When Ag_Cu (site 2 of 2) in Cu₃SbTe₄ in No. 121 (1 in 12) is calculated with r2SCAN, the unit-cell edge length a is 6.100 Å, the unit-cell parameter c is 12.17 Å, the average bond length at the dopant site (4 nearest neighbors) is 2.736 Å and the relative change in volume per atom is 1.407 %.
When Y₂ZnAl(110) surface in No. 225 (12.6 Å film) is calculated with r2SCAN+D3(BJ)-ATM+SOC, the density of states N(E) averaged over approximately E_F ± 0.2 eV is 0.894 states/eV per atom.